[DFT-PBEsol] orthorhombic Al4TaTi (Imma), +3% uniaxial strain along [010], other dimensions held: density of states within about 0.4 eV of the Fermi level = 0.505 states/eV per atom, energy relative to the unstrained cell = 8.899 meV/atom, uniaxial stress, positive in tension = 5.932 GPa
[DFT-PBE] hexagonal Mo2WN3 (P63/mmc), at 7.5 GPa: density of states within about 0.4 eV of the Fermi level = 0.458 states/eV per atom
[PBE+D3(BJ)] trigonal PtMo2TiS8 (P3m1): density of states within about 0.4 eV of the Fermi level = 0.324 states/eV per atom
[DFT-PBE] ZrTaW2Si8 (C222), -3% uniaxial strain along [100]: density of states within about 0.4 eV of the Fermi level = 0.373 states/eV per atom
[PBE+D3(BJ)] trigonal VHfSSe3 (P3m1), -0.5% uniaxial strain along [1-100]: density of states within about 0.4 eV of the Fermi level = 0.433 states/eV per atom, spin polarisation near the Fermi level = 55.88 %, largest spin moment on one atom = 1.144 μB, energy relative to the unstrained cell = 0.197 meV/atom, uniaxial stress, positive in tension = -0.506 GPa
[DFT-PBEsol] monoclinic VMoNb2O8 (Pm), -2% uniaxial strain along [100]: density of states within about 0.4 eV of the Fermi level = 0.528 states/eV per atom, spin polarisation near the Fermi level = 17.91 %, largest spin moment on one atom = 1.358 μB, energy relative to the unstrained cell = 2.027 meV/atom, uniaxial stress, positive in tension = -2.666 GPa
[DFT-PBEsol] CoGe2 (Cmce), -0.5% uniaxial strain along [010]: density of states within about 0.4 eV of the Fermi level = 0.403 states/eV per atom, energy relative to the unstrained cell = 0.245 meV/atom, uniaxial stress, positive in tension = -1.036 GPa
[DFT-PBEsol] orthorhombic copper cobalt tin selenide (Fmm2), +1.5% uniaxial strain along [001]: density of states within about 0.4 eV of the Fermi level = 0.492 states/eV per atom, largest spin moment on one atom = 1.798 μB, energy relative to the unstrained cell = 0.607 meV/atom, uniaxial stress, positive in tension = 0.584 GPa
[DFT (r2SCAN)] spinel trinickel tetrasulfide, +1.5% uniaxial strain along [111]: density of states within about 0.4 eV of the Fermi level = 0.585 states/eV per atom, energy relative to the unstrained cell = 1.423 meV/atom, uniaxial stress, positive in tension = 2.088 GPa
[DFT (r2SCAN)] Ni7AuIn4 (P2/m), +1.5% shear strain between [100] and [010]: density of states within about 0.4 eV of the Fermi level = 0.665 states/eV per atom, energy relative to the unstrained cell = 0.385 meV/atom, shear stress = 0.545 GPa
[DFT (r2SCAN)] Hf2NbSiO8 (Cmm2) (remark: doubtful): density of states within about 0.4 eV of the Fermi level = 0.239 states/eV per atom
[DFT-PBEsol] cubic chromium disulfide (Fd-3m), -3% biaxial strain in the (001) plane: density of states within about 0.4 eV of the Fermi level = 0.693 states/eV per atom, spin polarisation near the Fermi level = 71.80 %, largest spin moment on one atom = 2.172 μB, energy relative to the unstrained cell = 10.21 meV/atom, mean in-plane stress, positive in tension = -3.266 GPa
[DFT-PBEsol] Co2Pd3Si10 (I4/mmm), +0.8% biaxial strain in the (001) plane: density of states within about 0.4 eV of the Fermi level = 0.254 states/eV per atom, energy relative to the unstrained cell = 0.514 meV/atom, mean in-plane stress, positive in tension = 0.844 GPa
[LDA (VWN)] monoclinic indium metal (C2/m): density of states within about 0.4 eV of the Fermi level = 0.496 states/eV per atom
[DFT-PBE] trigonal PtW2VS8 (P3m1), at 1 GPa: density of states within about 0.4 eV of the Fermi level = 0.353 states/eV per atom, spin polarisation near the Fermi level = -8.31 %, largest spin moment on one atom = 0.426 μB
[DFT (r2SCAN)] orthorhombic Sn4Ni3Au (Pmma): density of states within about 0.4 eV of the Fermi level = 0.462 states/eV per atom
[PBE+D3(BJ)] trigonal MoW2NbS8 (P3m1) (remark: doubtful): density of states within about 0.4 eV of the Fermi level = 0.187 states/eV per atom
[DFT-PBEsol] hexagonal Zr5HfN6 (P-6m2): density of states within about 0.4 eV of the Fermi level = 0.267 states/eV per atom
[DFT-PBE] Pb3N2P2 (Pm): density of states within about 0.4 eV of the Fermi level = 0.295 states/eV per atom
[DFT (LDA)] tetragonal Ni4CoSi10 (I4/m), +2% biaxial strain in the (001) plane: density of states within about 0.4 eV of the Fermi level = 0.240 states/eV per atom
[DFT (LDA)] monoclinic Ti2WHfO8 (Cm), +4.5% uniaxial strain along [010], other dimensions held: density of states within about 0.4 eV of the Fermi level = 0.324 states/eV per atom, energy relative to the unstrained cell = 28.52 meV/atom, uniaxial stress, positive in tension = 15.48 GPa
[DFT (LDA)] trigonal ordered CuS0.5Se0.5 (P3m1): density of states within about 0.4 eV of the Fermi level = 0.352 states/eV per atom
[WC] delta-molybdenum mononitride (P63mc): density of states within about 0.4 eV of the Fermi level = 0.402 states/eV per atom
[rSCAN] orthorhombic V3WO8 (Pmmm), +6.75% shear strain between [010] and [001]: density of states within about 0.4 eV of the Fermi level = 0.402 states/eV per atom, spin polarisation near the Fermi level = 86.26 %, largest spin moment on one atom = 1.638 μB
[GFN1-xTB (tight binding)] orthorhombic TaSi5Ge6 (Pmm2): density of states within about 0.4 eV of the Fermi level = 0.604 states/eV per atom
[DFT-PBE] orthorhombic NiPtFeMn (Pmmm): density of states within about 0.4 eV of the Fermi level = 0.876 states/eV per atom, largest spin moment on one atom = 3.099 μB
[r²SCAN+rVV10] monoclinic NbW3S4Te4 (Pm), +1.2% biaxial strain in the (010) plane: density of states within about 0.4 eV of the Fermi level = 0.323 states/eV per atom
[DFT-PBEsol] monoclinic Si6C5Ge (Cm) (remark: doubtful): density of states within about 0.4 eV of the Fermi level = 0.106 states/eV per atom
[DFT-PBE] monoclinic WTaHfC3 (C2/c): density of states within about 0.4 eV of the Fermi level = 0.351 states/eV per atom
[DFT (r2SCAN)] monoclinic Ti3WO8 (P2/m), +0.75% shear strain between [010] and [001] (remark: doubtful): density of states within about 0.4 eV of the Fermi level = 0.388 states/eV per atom
[rSCAN] monoclinic Cu8Cs3Se6 (C2/m) (remark: doubtful): density of states within about 0.4 eV of the Fermi level = 0.235 states/eV per atom
[revPBE] tetragonal GaAuTe2 (I4/mcm): density of states within about 0.4 eV of the Fermi level = 0.521 states/eV per atom